Simulation summary

Calculations on the reaction N-SiBr3* + NH3 → N-SiBr2(NH2)* + HBr (co-reactant's ligand exchange; following N-H* + SiBr4 → N-SiBr3* + HBr; the grafted Si is bonded to one NH of the surface) on (0001) surface of β-Si3N4 covered with NH2 (6.0 nm⁻²) and NH (6.0 nm⁻²) (cell area 1.50 nm²) with r²SCAN+rVV10 yield a pre-reaction HOMO level of the slab relative to E_vac of -4.89 eV, a slab LUMO energy relative to vacuum before the reaction step of -1.62 eV, a post-reaction HOMO level of the slab relative to E_vac (any gaseous by-product removed) of -4.85 eV and a slab LUMO energy relative to vacuum after the reaction step (any gaseous product removed) of -0.98 eV.

Calculations on the reaction Al(acac)Cl2* → Al(acac)Cl* + Cl* on Al-terminated NiAl(100) (acac: acetylacetonate) with rev-vdW-DF2 (remark: this method missed its lab check; an adsorbate has partly split) yield an Ea from the adsorbed reactant of 0.07 eV.

Calculations on the band of the C-C stretch of CH3 bonded to C (mixed with the rock of CH3 bonded to C; the higher in wavenumber of 2 such; 2 modes per cell) at the reacting site after the step O-H* + O-Hf(NEtMe)3* → (O)2Hf(NEtMe)2* + HNEtMe (earlier: Hf(NEtMe)4 binds at O-H and loses NEtMe as HNEtMe) on amorphous SiO2 with 4.1 OH per nm² (1.5 nm² cell) with DFT (PBEsol) (remark: not checked against measurements; one small patch, and a learned potential made the glass; the product may have lower forms) yield an infrared intensity per cell for polarization perpendicular to the surface of 3.9 km/mol.

With harmonic transition-state theory on optB88-vdW//rev-vdW-DF2, we obtain for the surface step SiH3N(CH3)2* → N(CH3)2* + SiH3* on Si-terminated tetragonal WSi2(112) with a preadsorbed F coverage of 14.5 nm⁻² (supercell area of 1.24 nm²) (remark: the same calculation in rev-vdW-DF2 missed its lab check on clean surfaces' barriers; the layer has a lower arrangement that the search missed; the barrier may be too high, as the path starts above the reactants' lowest state; the surface itself rearranges; the layer rearranges into a higher form than its reference, and a lower one may exist; may include a further rebuilding of the surface; may be too fast, as any rise to the separated fragments isn't counted) a log₁₀ of the reaction probability per gas-surface collision at 300 °C, without blocking by the layer of -22.1.

With transition-state theory on r²SCAN+rVV10, we obtain for the reaction AsH3(g) → AsH2* + H* (dissociative adsorption; AsH2 goes to the Al atom and H to the N atom) at two top atoms that face each other across a trough (bare Al and bare N) on clean (10-10)-oriented AlN surface (cell area 1.23 nm²) (remark: this method missed its lab check on barriers) a log10 of the rate constant (s⁻¹) for reaction from the adsorbed state at 1100 °C of 12.2, a log10 of the rate constant (s⁻¹) for reaction from the adsorbed state at 1350 °C of 12.4 and a log10 of the rate constant (s⁻¹) for reaction from the adsorbed state at 1600 °C of 12.5.

Calculations on the reactant complex of the gas-phase abstraction Rh(EtCp)(chd) + F → Rh(cyclo[C(CHCH3)CHCHCHCH])(chd) + HF (doublet; chd: 1,3-cyclohexadiene) with ωB97X-D3(BJ) yield an entropy minus the summed entropies of the isolated reactants, all at 1 bar and 298 K of -112.6 J/(mol K), a Rh···F separation in the additional bonding contact between the reactants of 1.97 Å, a Rh-F Mayer bond order (extra bond between the reactants) of 0.55, a sum of Hirshfeld atomic charges Σq over the fragment from reactant 1 of 0.36 e and a total spin population on the atoms of the first reactant of 0.95.

Calculations on a vacancy of O next to a vacancy of O in HfZrO4 (Pc) (on the O site with 2 Hf + 1 Zr neighbours at a mean 2.11 Å and the O site with 2 Hf + 2 Zr neighbours at a mean 2.19 Å, net spin 1 μB at charge +3 and 0 μB at charge +2, in a metastable form at charge +3) with r2SCAN meta-GGA (remark: one charge is never the lowest (negative U); the pair isn't bound at some charges; the host also self-traps holes; such values missed their lab check) yield a PL FWHM (0 K, hole capture, initial charge +2) of 0.48 eV.

With r2SCAN meta-GGA, we obtain for Bi(Si) in orthorhombic NiSi (Pnma) a Bi Bader charge of 0.39 e, a magnetic moment on the Bi atom of 0 μ_B, an Ω_rel of 15.0 Å³, a minimum Bi-Ni distance of 2.47 Å and a minimum Bi-Si distance of 2.84 Å.

With r²SCAN+rVV10, we obtain for a top Sc atom (originally bonded to 5 O) carrying 2 CF3COO (the surface has 2 H on its O atoms) on clean bixbyite Sc2O3(111) (1.67 nm² supercell) (remark: a state may be metastable) a net Bader charge on the Sc atom of 2.10 e, a total Bader charge of the ligands of -1.65 e, an outward displacement Δz of the scandium atom of 0.14 Å, a shortest Sc-surface bond distance, d_min of 1.92 Å and a Nb(Sc–surface), remaining of 4.

With harmonic transition-state theory on optB88-vdW//rev-vdW-DF2, we obtain for the reaction MoH(Cp)* → Mo(Cp)* + H* on Mo/Si-terminated tetragonal MoSi2(110) (remark: the same calculation in rev-vdW-DF2 missed its lab check on barriers) a base-10 logarithm of the forward reaction rate constant in s⁻¹ at 200 °C of 6.6, a base-10 logarithm of the forward reaction rate constant in s⁻¹ at 300 °C of 8.0, a base-10 logarithm of the forward reaction rate constant in s⁻¹ at 400 °C of 8.9 and a log10 of the reverse rate constant in s⁻¹ at 300 °C, per site at unit coverages of 13.0.

Calculations on the post-reaction complex of the silylation Co(CH2CHCH2)(CO)3 + Si2Cl6 → Co(SiCl3)(CO)3 + SiCl3CH2CHCH2 in the gas phase (singlet spin state) with ωB97X-D3(BJ) yield an entropy minus the summed entropies of the isolated reactants, all at 1 bar and 298 K of -186.9 J/(mol K) and a sum of Hirshfeld atomic charges Σq over the fragment from reactant 1 of 0.06 e.

With HSE06 ΔSCF on r²SCAN+rVV10 geometries, we obtain for a surface Ti atom (bonded to 5 O, and to O of the adsorbate; 1.5 Å below the adsorbate-free surface's top heavy atom) beside the adsorbed product of the step O-TiBr3* + H2O → O-TiBr2(OH)* + HBr (earlier: TiBr4 binds at O-H and loses Br as HBr) on anatase TiO2(001) hydroxylated to 4.7 terminal OH groups/nm² (coverage 0.78 × 10¹⁴ cm⁻²) (remark: its lab check passed, but had no case like this; the real surface's full reconstruction is left out; the product may have lower forms; less sure, as electrons probably drifted into a level that the hole pulls down; less sure for a transition metal in a compound) a ΔEB(Ti 2p3/2) relative to the substrate line of 0.07 eV.

Calculations on a surface Zr atom (bonded to 6 O, and to Cl of the adsorbate; 1.5 Å below the adsorbate-free surface's top heavy atom; one of 2 alike) beside reacted PCl3 (split into ClP (on O) and 2 × Cl (on Zr)) on hydroxylated monoclinic ZrO2(-111), with 4.5 bridging OH per nm² (coverage 0.75 per nm²) with HSE06 ΔSCF on r²SCAN+rVV10 geometries (remark: its lab check passed, but had no case like this; other products may be lower; less sure for a transition metal in a compound) yield a ΔEB(Zr 3d5/2) relative to the substrate line of 0.17 eV.

With r2SCAN meta-GGA, we obtain for decohesion between adjacent (10-10) planes in hexagonal InN (P63mc) (wurtzite, cleaved across the 2.05 Å interlayer spacing, mixed In/N termination on both faces) a broken-bond density of 9.9 per nm² and an elastic stiffness C′_33 (x′_3 along the plane normal) of 223 GPa.

Calculations on the H(i)–Ga(Mg) complex in cubic MgO (Fm-3m) (charge -1, spin 1/2, about C3v symmetry, nucleus: O with 5 Mg at 2.01 to 2.11 Å and 1 Ga at 2.28 Å, 2.28 Å from the atom with the most spin, mean of 3 alike) with HSE06 hybrid DFT (remark: this charge is never the stable one) yield a ¹⁷O isotropic hyperfine coupling constant of -134 MHz, an A_dip(¹⁷O) (A∥ = A_iso + 2A_dip) of -13.5 MHz, an eQV_zz/h at the ¹⁷O nucleus of -0.49 MHz, a η of 0.54, a Voronoi atomic spin population ρ of 0.095 electrons and a s-orbital spin population in the atom's PAW sphere of 0.015 electrons.

Calculations on the surface reaction C2H5* → CH3* + CH2* on C54 TiSi2(131) (Si/Ti termination, a < b < c setting) with r²SCAN+rVV10//rev-vdW-DF2 (remark: not checked against measurements) yield a reaction energy relative to isolated adsorbed species, without coadsorbate interactions of -0.18 eV.